Computed values

Formula & Symmetry & Case & Theory & Remark & Result \\
\hline
intermetallic Y$_{2}$RuNi(110) slab & No. 225 & film 7.1 angstroms in thickness & HSEsol & doubtful & N(E) within ~0.2 eV of E$_{F}$ 0.469 states/eV per atom \\
W$_{2}$NbS$_{3}$Te$_{3}$ & No. 8 & freestanding sheet, 2 monolayers & DFT (r2SCAN) & - & N(E) within ~0.2 eV of E$_{F}$ 0.395 states/eV per atom \\
intermetallic U$_{2}$Fe$_{2}$Sn & No. 127 & - & DFT (r2SCAN) & - & N(E) within ~0.2 eV of E$_{F}$ 0.604 states/eV per atom \\
intermetallic Y$_{2}$Rh$_{2}$Zn & No. 15 & - & HSE12s & - & N(E) within ~0.2 eV of E$_{F}$ 0.434 states/eV per atom \\
intermetallic Mg$_{4}$Pt$_{2}$Ga$_{3}$(001) slab & No. 12 & film 10.9 angstroms in thickness & r2SCAN+D3(BJ)-ATM & doubtful & N(E) within ~0.2 eV of E$_{F}$ 0.372 states/eV per atom \\
HfMoSn2Se8 & C2/m & sheet, 2 layers & r2SCAN+rVV10 & not the ground state & N(E) within ~0.2 eV of E$_{F}$ 0.315 states/eV per atom; spin polarization near E$_{F}$ 61.09 %; highest spin moment of any atom 1.576 μB \\
intermetallic Nb$_{2}$W$_{2}$Mo$_{3}$(100) slab & No. 12 & film 9.9 angstroms in thickness & vdW-DF-cx & - & N(E) within ~0.2 eV of E$_{F}$ 0.855 states/eV per atom \\
intermetallic MoPtNi$_{2}$ & No. 119 & - & hybrid DFT (HSE06) & - & N(E) within ~0.2 eV of E$_{F}$ 0.559 states/eV per atom; average v$_{F}$ 4.134 10⁵ m/s \\
Pd2Ge & I4/mmm & (101) surface, 13.3 Å film & r2SCAN+rVV10 & - & N(E) within ~0.2 eV of E$_{F}$ 0.279 states/eV per atom \\
YHf$_{2}$N$_{3}$ (yttrium hafnium nitride) & - & (11$\bar{2}$0) thin film, thickness t ≈ 10 Å (ordered-cell indices), Sc substitution at the outermost Y sites & DFT (r2SCAN) & - & N(E) within ~0.2 eV of E$_{F}$ 0.464 states/eV per atom \\
TiGeO$_{4}$ & - & (100) thin film, thickness t ≈ 9 Å (ordered-cell indices), Nb substitution at the outermost Ti sites & hybrid DFT (HSE06) & - & N(E) within ~0.2 eV of E$_{F}$ 0.027 states/eV per atom \\
Y3Sc2 & R-3m & - & DFT (PBEsol) & - & N(E) within ~0.2 eV of E$_{F}$ 1.499 states/eV per atom; G$_{Hill}$ 25.62 GPa; polycrystalline Young's modulus (Hill) 64.64 GPa; C11 85.81 GPa; C12 27.73 GPa; C13 22.19 GPa \\
In$_{4}$GeS$_{3}$(100) slab & No. 59 & film 11.1 angstroms in thickness & DFT (r2SCAN) & - & N(E) within ~0.2 eV of E$_{F}$ 0.271 states/eV per atom \\
intermetallic Mg$_{3}$Pd & - & (11$\bar{2}$0) thin film, thickness ~12 Å, Au replacing the outermost Mg atoms & DFT (PBEsol) & doubtful & N(E) within ~0.2 eV of E$_{F}$ 0.366 states/eV per atom \\
intermetallic Fe$_{2}$Co(110) slab & No. 139 & film 7.9 angstroms in thickness & DFT (PBEsol) & - & N(E) within ~0.2 eV of E$_{F}$ 0.762 states/eV per atom; spin polarization near E$_{F}$ -51.08 %; highest spin moment of any atom 2.777 μB \\
ordered MnAs$_{0.5}$Sb$_{0.5}$ & No. 187 & - & DFT (r2SCAN) & - & N(E) within ~0.2 eV of E$_{F}$ 0.419 states/eV per atom; average v$_{F}$ 5.622 10⁵ m/s; spin polarization near E$_{F}$ 9.17 %; highest spin moment of any atom 3.949 μB \\